DFT results

indium gallium zinc oxide (InGaZnO4) (P2/m), interstitial F next to Sn on the Ga site (F_i–Sn_Ga), Ga and Zn ordered in rows, charge +1, spin 1/2, about Cs symmetry, nucleus: Ga with 4 O at 1.81 to 1.86 Å, 1.81 Å from the atom with the most spin by HSE06 (remark: the isotropic part lacks core polarization) -> isotropic ⁶⁹Ga hyperfine coupling a -76.0 MHz, axial ⁶⁹Ga hyperfine coupling b (A∥ = a + 2b) 1.29 MHz